DFT results

compound	space group	method	result
LiWAs	F-43m	r2SCAN+rVV10	formation energy 0.33 eV/atom
L-SbOF	Pnma	HSE06 hybrid DFT	computed band gap with spin-orbit coupling 4.23 eV